Computed values

1. vacuum-separated HfO2 (-111) slab containing 5 cation layers and constructed from the monoclinic structure (space group P21/c), after adsorption of 1 HCl per 44 Å² on each of the two surfaces: r2SCAN+rVV10 (remark: not checked against measurements) surface stress along the cell's 6.69 Å edge (positive if tensile) 2.73 N/m, surface stress perpendicular to the cell's 6.69 Å edge (positive if tensile) 2.38 N/m, magnitude of the shear surface stress along the cell's 6.69 Å edge 0.55 N/m